First-principles data

Formula	Symmetry	Functional	Direct–fundamental bandgap difference ΔEg in HSE06 with SOC [eV]
AlSbTe	C2/m, no. 12	HSE06 with spin-orbit coupling	0.03
RuP3	P-1	HSE06 with spin-orbit coupling	0.18
Ag3AsO4	P-43n	HSE06 with spin-orbit coupling	0.11
Pb2SeS	R-3m	HSE06 with spin-orbit coupling	0.00
Ra2AcBiO6	R-3	HSE06 with spin-orbit coupling	0.83
vacancy-ordered double perovskite Cs2TeI6	-	HSE06 with spin-orbit coupling	0.23
cubic CdTe	-	HSE06 with spin-orbit coupling	0.00
Li2AuP	C2/c, no. 15	HSE06 with spin-orbit coupling	0.01
PbBi2Se4	R-3m	HSE06 with spin-orbit coupling	0.00
CsLiMg2Bi2	P4/nmm, no. 129	HSE06 with spin-orbit coupling	0.05
BaHfN2	P4/nmm, no. 129	HSE06 with spin-orbit coupling	0.01
BiZnO2Cl	P2_1/m, no. 11	HSE06 with spin-orbit coupling	0.38